First-principles data

DFT-r2SCAN gives an added nickel atom in amorphous silicon oxycarbide with 9% C and no H (charge -1, mean over cells' lowest sites) (remark: this method missed its lab check; the glass is a bond-switching model) a nearest-neighbor distance of Ni of 1.90 Å.